AlAs (space group F-43m), As knock-on, 144-atom simulation box at 0 K, one trajectory at recoil energy 18.8 eV, 4 bonded Al neighbours, knock-on along [0.32 -0.48 1] at 26° to the direction towards one of them, Al atom 2.2 Å forward along the recoil axis and 1.1 Å off it by r2SCAN molecular dynamics -> kinetic energy of the struck atom (at 6.19 fs) 17.54 eV, kinetic energy of the struck atom (at 7.87 fs) 16.69 eV, kinetic energy of the struck atom (at 13.22 fs) 12.72 eV, kinetic energy of the struck atom (at 19.52 fs) 8.63 eV, kinetic energy of the struck atom (at 26.78 fs) 6.62 eV, kinetic energy of the struck atom (at 41 fs) 4.80 eV
bare ZnO(10-10) in the wurtzite structure, ordered monolayer of the sulfonic acid C18H38O3S (R-SO3H → RSO3* + H*, R = octadecyl, H* on a surface anion), surface density 2.39 molecules per nm², 2 in each cell by rev-vdW-DF2 (remark: this kind of calculation missed its lab check; such tilts were far too large) -> mean tilt of the tails from the surface normal 64 degrees